Relaxed structures from a DFT study of these cases:
- cleavage on the (11-20) plane of Sc (P63/mmc)
- the (11-20) surface of Sc (P63/mmc); cut between atomic planes 1.67 Å apart

They can include metastable forms, forms that only their symmetry keeps from distorting, and reference structures, such as a clean host or a free molecule. Many lattices were held, and may come from another functional. Learned potentials proposed many of the starting structures, and made any amorphous part.

A slab (20 Sc atoms), relaxed in r2SCAN with the first 4 atoms held:
20
Lattice="5.1854 0 0 0 5.7681 0 0 0 27.5" pbc="T T F"
Sc 1.297 1.925 12.911
Sc 3.889 3.847 12.911
Sc 3.889 0.963 14.576
Sc 1.297 4.809 14.576
Sc 1.293 1.833 6.311
Sc 3.885 3.942 6.313
Sc 3.886 1.046 7.964
Sc 1.292 4.729 7.963
Sc 1.294 1.885 9.552
Sc 3.886 3.89 9.553
Sc 1.295 4.793 11.25
Sc 3.888 0.981 11.25
Sc 1.298 1.907 16.236
Sc 3.891 3.863 16.237
Sc 3.892 1.003 17.934
Sc 1.3 4.766 17.933
Sc 1.299 1.842 19.522
Sc 3.894 3.927 19.523
Sc 3.893 1.055 21.175
Sc 1.301 4.714 21.173
